Sn₃HfSe₃S₅ in Cm; GGA-PBE; direction-averaged hole mass mh (harmonic mean): 0.430 m_e
AgP2SbSe6 in C2, sheet, 2 layers; PBE+D3(BJ); direction-averaged hole mass mh (harmonic mean): 0.863 m_e
AlInCdO₄ in R3m; GGA-PBEsol; direction-averaged hole mass mh (harmonic mean): 2.793 m_e
TiZrHfS₆ in R3, two-dimensional crystal, 1 layer; DFT-LDA; direction-averaged hole mass mh (harmonic mean): 0.201 m_e
InScO₃ in Pna2₁; SCAN (remark: doubtful); direction-averaged hole mass mh (harmonic mean): 2.308 m_e
SnCSi₂₂ in Amm2; GGA-PBEsol (remark: doubtful: the gap is so narrow that the bands may be inverted); direction-averaged hole mass mh (harmonic mean): 0.256 m_e
2H-WTe2 in P63/mmc, sheet, 3 layers; rVV10 (remark: doubtful); direction-averaged hole mass mh (harmonic mean): 0.415 m_e
La₈O₄Se₃S₅ in P1; PBEsol+D3(BJ) (remark: doubtful); direction-averaged hole mass mh (harmonic mean): 0.794 m_e
Ga₂In₄P₃As₃ in Cm; PBEsol+D3(BJ) (remark: doubtful: the gap is so narrow that the bands may be inverted); direction-averaged hole mass mh (harmonic mean): 0.060 m_e
SnGeSeTe in Pmc2₁; DFT-LDA; direction-averaged hole mass mh (harmonic mean): 0.250 m_e
ordered Mg₀.₁₂₅Zn₀.₈₇₅S in P3m1; GGA-PBE; direction-averaged hole mass mh (harmonic mean): 0.465 m_e; enthalpy of mixing ΔH_mix from the P63mc end members ZnS and MgS: 4.748 meV per atom
ordered GaTe₀.₅Se₀.₅ in R3m; revPBE+D3(BJ); direction-averaged hole mass mh (harmonic mean): 0.140 m_e
Ga₃AsP₂O₁₂ in C2; GGA-PBEsol (remark: doubtful); direction-averaged hole mass mh (harmonic mean): 3.568 m_e
GeS₂ in P4₂/nmc, two-dimensional crystal, 2 layers; PBE+D3(BJ) (remark: doubtful); direction-averaged hole mass mh (harmonic mean): 0.698 m_e
BiSbTe₃ in R3m, two-dimensional crystal, 1 layer; PBE+D3(BJ); direction-averaged hole mass mh (harmonic mean): 0.376 m_e
AsP2N5 in Cm; AM05 (remark: doubtful); direction-averaged hole mass mh (harmonic mean): 1.119 m_e
InAgRb₂Br₃Cl₃ in Fmm2; GGA-PBEsol (remark: doubtful); direction-averaged hole mass mh (harmonic mean): 0.472 m_e
GaYO₃ in R3̄c; GGA-PBE; direction-averaged hole mass mh (harmonic mean): 1.186 m_e; highest zone-center phonon frequency of the computed cell: 671.4 cm-1
Ga₂TeS₂ in P1; GGA-PBE; direction-averaged hole mass mh (harmonic mean): 0.946 m_e; modulus of rigidity (Hill average): 16.29 GPa; Hill-averaged Young's modulus: 40.67 GPa; highest zone-center phonon frequency of the computed cell: 366.9 cm-1; enthalpy of mixing ΔH_mix from the Cc end members Ga₂S₃ and Ga₂Te₃: 28.54 meV per atom; Poisson's ratio νH in the Hill approximation: 0.248
Ti₂ZrHfS₈ in P2; GLLB-SC; direction-averaged hole mass mh (harmonic mean): 0.314 m_e
ordered BaTe₀.₅S₀.₅ in P4/mmm; WC; direction-averaged hole mass mh (harmonic mean): 0.380 m_e
PtSnS₄ in C2/m; rev-vdW-DF2 (remark: doubtful); direction-averaged hole mass mh (harmonic mean): 0.636 m_e
SnGeSi₄O₁₂ in C222; GGA-PBEsol (remark: doubtful); direction-averaged hole mass mh (harmonic mean): 2.342 m_e
Li4Sn3GeN4O4 in P1; GGA-PBEsol; direction-averaged hole mass mh (harmonic mean): 0.816 m_e; enthalpy of mixing ΔH_mix from the Pca21 end members LiSnNO and LiGeNO: 4.605 meV per atom
ZnCd₃S₂Te₂ in Cmm2; PBE+D4; direction-averaged hole mass mh (harmonic mean): 0.184 m_e
β-ZrNCl; PBE+D3(BJ); direction-averaged hole mass mh (harmonic mean): 0.914 m_e
Ge₂BiSbSe₅ in Cm; AM05 (remark: doubtful: the gap is so narrow that the bands may be inverted); direction-averaged hole mass mh (harmonic mean): 0.261 m_e
Zn₅SSe₃Te in Imm2; GGA-PBEsol; direction-averaged hole mass mh (harmonic mean): 0.243 m_e; modulus of rigidity (Hill average): 28.45 GPa; Hill-averaged Young's modulus: 74.41 GPa
Tl2Ga2SeTeS2 in Pma2; GGA-PBEsol (remark: doubtful: the gap is so narrow that the bands may be inverted); direction-averaged hole mass mh (harmonic mean): 0.409 m_e
TaScN₂O in Cmmm; r2SCAN+rVV10 (remark: doubtful); direction-averaged hole mass mh (harmonic mean): 0.658 m_e
Al₅GaAs₃P₃ in Pmm2; RPBE; direction-averaged hole mass mh (harmonic mean): 0.261 m_e; enthalpy of mixing ΔH_mix from the Pmm2 end members GaAl₅As₆ and GaAl₅P₆: 8.391 meV per atom
ZrAsBr in P3m1, two-dimensional crystal, 1 layer; PW91 (remark: doubtful); direction-averaged hole mass mh (harmonic mean): 0.737 m_e